Simulation summary

a-InGaZnO (In:Ga:Zn = 1:1:2), In atom (bonded to 4 O and 1 H; to 4 O without the defect; 1.90 Å from the defect) at interstitial H (charge -1; as H on metal; nearest metals Zn at 1.7 Å, In at 1.9 Å, Ga at 2.9 Å, Zn at 3.4 Å and Zn at 3.5 Å) | r2SCAN meta-GGA (remark: such values missed their lab check, which had only other elements; a learned potential made the glass; usually not the lowest form at this charge) | ¹¹⁵In NQCC (C_Q): 257 MHz | quadrupolar asymmetry parameter ηQ: 0.35
monoclinic ZrO2 (P21/c), interstitial H next to interstitial O, charge +1, at a 3-fold site of O, C1 symmetry | r2SCAN meta-GGA | H–O bond length at the defect: 0.974 Å | H···O distance from the defect H atom to the nearest acceptor it points toward: 1.914 Å | length of the defect's O-O bond: 1.484 Å | total spin moment m_spin: 0 μB
amorphous SiO2 with 4.1 OH/nm², reaction OH* + BuNH2 → C4H10N* + H2O (BuNH2 = butylamine), 1.45 nm² surface unit cell | r²SCAN+rVV10 (remark: one patch of a glass that a learned potential made; the slab has a lower form) | newly formed Si-N bond length in the product: 1.71 Å | newly formed H-O bond length in the product: 1.00 Å
dissociation of AsH(CF3) into As(CF3) and H in the gas phase | PBE0-D3(BJ)//ωB97X-D3(BJ) (remark: not checked against measurements) | ΔE_diss(0 K): 2.88 eV
reaction MoCp2* → Mo(Cp)* + (Cp)* on Mo(111) | harmonic transition-state theory on rev-vdW-DF2 (remark: this method missed its lab check on barriers) | log10 k_fwd (s⁻¹) at 200 °C: 8.2 | log10 k_fwd (s⁻¹) at 300 °C: 9.1 | log10 k_fwd (s⁻¹) at 400 °C: 9.7 | log10 kb (s⁻¹ per site, unit coverages) at 300 °C: 3.3
diamond cubic Si (Fd-3m), Se on Si's site next to interstitial H, net spin 0 μB at charge +1 and 1 μB at charge 0 | HISS (remark: depends on the cell's size) | configuration-coordinate difference ΔQ between the q = +1 and q = 0 equilibrium geometries: 0.63 amu^½ Å | ΔR_max between charge states +1 and 0: 0.04 Å
Si2H6 on Si0.5Ge0.5(100)-(2×1):Cl, one Cl on every dimer atom, molecular adsorption, coverage 0.82 nm⁻² | r²SCAN+rVV10 (remark: one random arrangement of the alloy; at best metastable, as a reacted form is lower in r2SCAN+rVV10) | substrate deformation energy E_def,sub: 0.00 eV | adsorbate contribution to the deformation energy: 0.00 eV | interaction energy of the deformed adsorbate and surface: -0.23 eV | nonlocal vdW term of the adsorption energy: -0.17 eV
solid In2O3 (Ia-3), etch reaction 1/2 In2O3(s) + 3 HCl(g) + en(g) → InCl3(en)(g) + 1.5 H2O(g) (en = ethylenediamine) | r²SCAN+rVV10 (remark: the last uptake includes an O atom's return to its site) | ΔE_overall per atom removed: -2.00 eV
amorphous phase of InGaZnO4 (3 K/ps quench), O atom (bonded to 1 In, 1 Ga and 1 Zn; 3.62 Å from the defect) at interstitial H (charge -1; as a hydroxyl; nearest metals Zn at 2.5 Å, Ga at 2.7 Å, Ga at 2.8 Å, Zn at 2.8 Å and In at 2.9 Å) | LAK on r²SCAN geometries (remark: such values missed their lab check; a learned potential made the glass; metals trap two of the electrons, and in HSE06 such forms are almost never as stable as charge +1) | oxygen-17 quadrupolar coupling C_Q: 4.83 MHz
a-InGaZnO (In:Ga:Zn = 2:2:1), 28 In atoms, no defects, quench #7 | HSE06 on r²SCAN geometries (remark: such values missed their lab check, which had only other elements; a learned potential made the glass) | mean absolute ¹¹⁵In quadrupolar coupling constant C_Q over all sites: 234 MHz | mean absolute value of C_Q (e²qQ/h) for ¹¹⁵In in the 9 InO5 polyhedra: 312 MHz | mean absolute value of C_Q (e²qQ/h) for ¹¹⁵In in the 18 InO6 polyhedra: 190 MHz
[Sn(NH3)4]²⁺(aq) + NH3(aq) ⇌ [Sn(NH3)5]²⁺(aq) | PBE0-D3(BJ)/SMD//B3LYP-D4 with no outer waters (remark: the same calculation in ωB97M-V/SMD missed its lab check; the method's mean absolute error on like measurements is 8.8 log units) | log K for binding at 25 °C: -1.9
amorphous HfO2 with 6.7 OH/nm², full inhibitor layer of pivalic acid (bound by tBuCOOH + OH* → C5H9O2* + H2O), 1.19 nm² periodic slab, molecular surface concentration 3.3 nm⁻² | ωB97M-V//r²SCAN+rVV10 (remark: r2SCAN+rVV10 missed its lab check on layers' densities and losses; one patch of a glass that a learned potential made) | mean per-molecule reaction energy (ΔE): -0.86 eV | energy change on re-adsorption of the most loosely bound inhibitor molecule: -0.80 eV
complex of one oxygen vacancy and 2 hydrogen atoms near the a-Al2O3/a-InGaZn4O7 interface, z = 6.4 Å into amorphous InGaZn4O7, with z = 0 at interface 1 | HSE06 hybrid DFT (remark: one site in one model; one charge is only metastable; the passivant doesn't stay bonded at the defect; a nearby site is lower; a lower state of another sort isn't counted; includes a wider rearrangement of the stack; this method missed its lab check) | (+2/+1) charge transition level above the VBM of amorphous InGaZn4O7: 3.82 eV
gaseous FeO2, name: iron dioxide | ωB97M-V//ωB97X-D3(BJ) (remark: not checked against measurements; unsure, as CCSD(T) disagrees; a ground state's spin is unsure; spin-contaminated; lacks the spin-orbit correction) | adiabatic ionization potential with rearrangement of the cation: 9.14 eV
Al2O3 on 4H-SiC(0001), mean line of the regular C atoms inside the 4H-SiC in a stack | PBEsol on HSE06 geometries (remark: one small model of the interface) | site-to-site standard deviation of the initial-state C 1s binding energy shift: 0.08 eV
gaseous NiCp2, name: bis(cyclopentadienyl)nickel | PBE0-D3(BJ)//ωB97X-D3(BJ) (remark: not checked against measurements) | vertical first electron affinity: 0.01 eV | adiabatic electron affinity (AEA) for forming the rearranged anion: 0.58 eV | anion vertical detachment energy (after anion rearrangement): 1.46 eV
beta-Si3N4 (P63/m), interstitial O complexed with an Al dopant on a Si site, in the q = -1 charge state | r2SCAN meta-GGA | Bader atomic charge at a single Si site (distance to defect centre: 3.0 Å): 3.08 e | mean Bader charge on 2 Si atoms at 3.1 Å from the defect centre: 3.09 e | mean Bader charge on 2 N atoms at 3.4 Å from the defect centre: -2.31 e | Bader atomic charge at a single Si site (distance to defect centre: 3.7 Å): 3.09 e
vacuum-separated Hf0.5Zr0.5O2 (111) slab containing 4 cation planes and constructed from the nonpolar orthorhombic structure (space group Pbcn), indexed with a = 4.9 Å, b = 5.7 Å, c = 5.2 Å, alternating Hf/Zr layers, no adsorbates | one-shot HSE06 on r²SCAN+rVV10 orbitals and geometries (remark: not checked against measurements; it may have no barrier to the lower form; only metastable; the k-mesh can miss a band edge) | EA (bulk band edge, higher-vacuum-level surface): 2.14 eV | electron affinity from the bulk CBM at the surface with the lower vacuum level: 2.02 eV
beta-Ga2O3 (C2/m), N on O's site next to a vacancy of Ga, charge -1, spin 1/2, on the Ga site with 4 O at a mean 1.84 Å and the O site with 3 Ga at a mean 1.87 Å, about C1 symmetry, nucleus: Ga with 5 O at 1.89 to 2.05 Å, 3.69 Å from the atom with the most spin | PBEsol on HSE06 geometries (remark: this charge is never the stable one; the isotropic part lacks core polarization) | Fermi contact term for ⁶⁹Ga: 31.7 MHz | anisotropic part (A∥ − a_iso)/2 of the ⁶⁹Ga hyperfine interaction: 2.64 MHz
bare Cu(111) with adsorbed Co(acac)3, molecular adsorption, coverage 0.67 nm⁻² | r²SCAN+rVV10 (remark: this method missed its lab check; partly dissociated, with a bond stretched by over 18%) | Ead (negative values indicate attraction to the surface): -1.78 eV
RuSi (Pm-3m), randomly placed Si atoms on Ru sites, 11.8 per 100 lattice sites, or 24% of the Ru sites | DFT (PBEsol) (remark: the lattice partly rebuilt itself on relaxing; a cell changed shape, which a film might not allow; not fully relaxed) | closest Ru···Ru contact: 2.74 Å | d_min(Ru–Si): 2.24 Å | closest Si···Si contact: 2.25 Å
clean (0001) surface of ruthenium, reaction HfCp(NMe2)3 → C11H22HfN3* + H* (by C-H scission; HfCp(NMe2)3 = (cyclopentadienyl)tris(dimethylamido)hafnium) at a full inhibitor layer of pyridine (bound by pyridine → pyridine*; 2.5 per nm²), less one molecule per cell,, at a gas pressure of 10 Pa, in a 1.57 nm² simulation cell | transition-state theory on optB88-vdW//r²SCAN+rVV10 (remark: not checked against measurements; with estimated vibrations) | Arrhenius activation energy of the reaction from the adsorbed state at 250 °C: 0.58 eV | log10(k/s⁻¹) from the adsorbed state at 250 °C: 7.5 | log10 of the reverse rate constant in s⁻¹ at 250 °C: 5.5 | log10 of the fraction of impinging molecules that react at 250 °C: -0.1
interstitial H near the interface of HfO2 on In-terminated InP(001), 1.5 Å into the InP from interface 2, the lower cation-terminated (001) face of InP against HfO2, bonded to 1 P at charge +1, bonded to 1 P at charge -1, Fermi level at the VBM of InP, against H2 molecules | HISS (remark: one site in one model; a charge may be bound only by the small cell; not checked against measurements) | ΔHf (q = 0): 0.75 eV
gaseous Mo(CO)4(NMe3)⁻, doublet, anion of: tetracarbonyl(trimethylamine)molybdenum | ωB97X-D3(BJ) | maximum Hirshfeld spin population on a single CO ligand: 0.28 | Hirshfeld spin population on the trimethylamine ligand: 0.08
WSi2, (2 1 -1) surface, C11b structure, unreconstructed, vicinal to (110), third lowest-energy edge termination in PBEsol at midway chemical potentials, whose least coordinated atom is W with 5 neighbours, with 1 fewer Si atom per period than the crystal and its terraces would have | r²SCAN+rVV10 on rescaled PBEsol geometries (remark: not checked against measurements) | surface energy per unit area (chemical potentials midway between the pure elements' limits): 3.60 J m-2
HfF4(100) + 1 HfF4 unit, ligand transfer F* + Hhfac → hfac* + HF, which hands hfac to the added Hf atom (originally bonded to 6 F), surface unit cell of 1.52 nm² | rev-vdW-DF2//r²SCAN+rVV10 (remark: not checked against measurements) | pre-reaction adsorption energy, negative for a bound state: -1.00 eV | reaction energy from the separated reactants to the adsorbed products, before desorption: -0.37 eV | net reaction energy including product desorption, relative to the separated reactants, for the lowest-energy surface form found: -0.56 eV
O-deficient, Y-doped monoclinic Hf0.5Zr0.5O2 (P21/c), 6.25% of cation sites holding Y and 1.56% of O sites empty for charge neutrality, εxx = εyy = 0% referred to the polar phase's (001) plane, this phase's own lowest-energy orientation, one SQS realization, Hf15Zr15Y2O63 | r2SCAN meta-GGA (remark: not checked against measurements) | smallest pseudocubic lattice constant: 5.067 Å | intermediate pseudocubic lattice parameter: 5.278 Å | longest edge of the pseudocubic cell: 5.324 Å
wurtzite-structured Al0.75Sc0.25N(0001) thin film with hafnium (0001) top and bottom electrodes shorted together, hcp hafnium contacts strained to fit a film 8 cation layers thick, ordered alloy with the less common cation in zigzag chains, single polarization domain | r²SCAN+rVV10 (remark: not checked against measurements; an interface reacted) | out-of-plane internal field E_int in the film (positive if parallel to the polarization): 4.6 MV/cm
gas-phase dissociative electron attachment e⁻ + PH2(OSiMe3) → PH2⁻ + OSiMe3 | r²SCAN-D4//ωB97X-D3(BJ) (remark: not checked against measurements) | thermodynamic threshold energy at 0 K: 2.54 eV
an O vacancy with added 2 F near the interface of Al2O3 on GaN(0001), 0.8 Å into the amorphous Al2O3 from interface 1, the Ga face, (0001), of GaN against Al2O3 | r2SCAN meta-GGA (remark: one site in one model; a lower structure may be missing; not checked against measurements) | binding energy (positive if bound) relative to 2 free F atoms (Fermi level at the VBM of GaN): 8.03 eV | binding energy (positive if bound) relative to 2 free F atoms (Fermi level at mid-gap of GaN): 10.40 eV
Cu2O(100) with 5.6 bridging OH per nm² (a model of copper's native oxide), reaction O-H* + MoCl5 → O-MoCl4* + HCl at a full inhibitor layer of aniline (bound by aniline + OH* → C6H6N* + H2O; 4.2 per nm²), less one molecule per cell,, 1.43 nm² cell, gas at 10 Pa | transition-state theory on HSE06-D3(BJ)//r²SCAN+rVV10 (remark: not checked against measurements; an unconfirmed saddle; its electronic state is in doubt; the adsorbed precursor is ionized, so this holds only at about one per cell; with estimated vibrations) | Arrhenius activation energy of the reaction from the adsorbed state at 400 °C: 1.17 eV | log10(k/s⁻¹) from the adsorbed state at 400 °C: 2.9
3C-SiC (F-43m), Br dopant on a C site, +3 charge state, 1 × 10²⁰ defects per cm³, at 300 K within the relaxation time approximation, excluding scattering by free carriers | r²SCAN + T-matrix and Boltzmann transport (remark: this method missed its lab check on dopants that give free carriers; the defect's scattering is probably a little low; may not be converged in the phonon mesh) | phonon frequency at 50% cumulative lattice thermal conductivity: 1.9 THz | mean free path below which phonons carry 50% of the heat: 2800 nm